T-phase (P42/nmc) Hf₀.₅Zr₀.₅O₂ (001) film with 6 layers of metal ions and vacuum on both sides, 3.6 x 3.6 x 5.2 Å reference cell for hkl, interleaved Hf and Zr planes, top and bottom surfaces each with 4 H₂O adsorbed per 26 Å² cell
functional: r²SCAN+rVV10
remark: not checked against measurements; it may have no barrier to the lower form; some molecules are loosely bound and turn easily; sensitive to the arrangement of H; only metastable
mean Bader charge of H2O bound to no cations (at the face with the lower vacuum level): 0.00 e
mean bond length of H2O bound to 2 cations (at the face with the lower vacuum level): 2.44 Å
mean Bader charge of H2O bound to 2 cations (at the face with the lower vacuum level): -0.02 e

self-supporting (110)-cut sheet of tetragonal anatase (I41/amd) TiO₂ made up of 12 layers of cations, with 3 adsorbed H₂O per face in a 25 Å² surface unit cell
functional: r²SCAN+rVV10
remark: not checked against measurements; some molecules are loosely bound and turn easily; sensitive to the arrangement of H
mean Bader charge of H2O bound to no cations (at the face with the lower vacuum level): 0.01 e
mean bond length of H2O bound to 1 cation (at the face with the lower vacuum level): 2.12 Å
mean Bader charge of H2O bound to 1 cation (at the face with the lower vacuum level): 0.02 e